DFT results

monoclinic NiCu₂ in C2/m, at 16 GPa
functional: PBEsol+DMFT
largest lasting moment of a d shell in the paramagnet: 0.157 μB
largest instantaneous moment of a d shell: 0.977 μB
mass enhancement of the quasiparticles: 1.552

cubic Nb₆AlGa in Pm3̄
functional: PBEsol+DMFT
largest lasting moment of a d shell in the paramagnet: 0.185 μB
largest instantaneous moment of a d shell: 1.738 μB
mass enhancement of the quasiparticles: 1.135